Calculated properties

A surface Zn atom (bonded to 2 O and F, and to 2 F of the adsorbate; 2.5 Å below the adsorbate-free surface's top heavy atom) beside reacted NF3 (split into NO (with O from the slab, with no bond to the surface) and 3 × F (on Zn)) on fluorinated wurtzite ZnO(10-10), with 11.9 F per nm² (coverage 0.75 per nm²) was studied in PBEsol ΔSCF on r2SCAN+rVV10 geometries (remark: its lab check passed, but had no case like this; the surface is metastable, as it has a lower form; its calibration, in a metal, may not carry over; other products may be lower), where its binding energy Eb of the zinc 2p3/2 level with respect to the vacuum level of the surface without adsorbates (calibrated to one measured line) equals 1028.33 eV.